DFT results

r2SCAN+rVV10 predicts that monoclinic Cl4 Cr1 Na2 in C2/m, No. 12 has a volumetric mass density of 2.42 g/cc, an energy above the convex hull of competing phases of 7 meV/atom and a crystal binding energy relative to isolated atoms of 3.45 eV per atom.

r²SCAN predicts that cubic Ti1 W1 in Fd-3m, No. 227 has a volumetric mass density of 11.93 g/cc, a crystal binding energy relative to isolated atoms of 6.34 eV per atom and an electronic DOS g(EF) of 1.38 per eV per atom.